Task: estimate the DFT (r2SCAN) result for L21 HoCu₂In.
Answer: DOS within ~0.4 eV of EF 0.798 states/eV per atom, degree of spin polarisation around EF -58.45 % and largest atomic spin magnetic moment 3.970 Bohr magnetons

Task: estimate the DFT (PBEsol) result for a neutral missing F atom (v_F) (site 8 of 10) in CrZnSF₅ [P1, triclinic] (32-atom supercell, referenced to the pure elements) (remark: doubtful: a label or description may not fit the structure that was computed).
Answer: formation enthalpy 2.53 eV

Q: What does MS1 give for CdHg₂S₃ [Cmc2₁, orthorhombic]?
A: The theoretical energy gap is 0.35 eV.

Task: estimate the hybrid DFT (HSE06) result for CsCuS [Cmcm].
Answer: theoretical energy gap 2.78 eV

Task: estimate the PBE0 result for a neutral Cd vacancy (site 1 of 6) in Cd6ZnS2Se5 [R3m] (42-atom cell).
Answer: theoretical highest occupied to lowest unoccupied eigenvalue gap 0.000 eV

Q: What does r2SCAN+rVV10 give for a neutral missing W atom (v_W) (site 1 of 3) in Ta₂W₃S₉Se [R3m, rhombohedral] (periodic cell with 45 atoms)?
A: The DOS within ~0.4 eV of EF is 0.363 states/eV per atom.

Task: estimate the DFT (r2SCAN) result for MgGa₂S₂Se₂ [P1, triclinic].
Answer: electron band mass 0.25 m_0

Task: estimate the DFT (PBEsol) result for a (100) slab of Hg₅S₂Te₃ [I4̄m2, tetragonal] (6.7 Å thick layer) (remark: doubtful: the cell's symmetry or starting geometry may have kept it from a lower structure).
Answer: surface formation energy 0.20 J/m2

Task: estimate the hybrid DFT (HSE06) result for a (010) slab of Ga₂Al₂AsSb₃ [Cm, monoclinic] (8.5 Å thick layer).
Answer: electron affinity χ 3.85 eV

Task: estimate the rev-vdW-DF2 result for A15 Mo₃Al [Pm3̄n, cubic].
Answer: DOS within ~0.4 eV of EF 0.450 states/eV per atom

Q: What does PET-OMAD-S (machine-learned potential) give for a (111) slab of L12 YPd₃ (11.7 Å thick layer)?
A: The surface formation energy is 1.41 J/m2.

Task: estimate the hybrid DFT (HSE06) result for a (100) slab of BaPt₂As₂ [I4/mmm, tetragonal] (8.9 Å thick layer) (remark: doubtful: it includes the strain energy of another functional's geometry).
Answer: surface formation energy 0.80 J/m2

Task: estimate the r2SCAN+rVV10 result for Ge₂SnCl₄F₄ [C2/m, monoclinic] (remark: doubtful).
Answer: electron band mass 0.69 m_0

Q: What does SevenNet-0+D3(BJ) (machine-learned potential) give for MgCdZn2Si2O8 [Pm]?
A: The formation energy is -2.11 eV per atom.

Task: estimate the DFT (r2SCAN) result for Ca₄AgAuCu₈As₆ [I4̄2m, tetragonal].
Answer: DOS within ~0.4 eV of EF 0.281 states/eV per atom and enthalpy of mixing ΔH_mix from the P4̄m2 end members Ca₂AgCu₄As₃ and Ca₂AuCu₄As₃ -0.427 meV/atom

Task: estimate the hybrid DFT (HSE06) result for a Cd dopant on a Na site (Cd_Na) (site 1 of 2) in Na₂ZnO₂ [P2₁/c, monoclinic] (substitution level 1/16).
Answer: theoretical widest gap in the density of states around EF 2.433 eV and theoretical highest occupied to lowest unoccupied eigenvalue gap 0.000 eV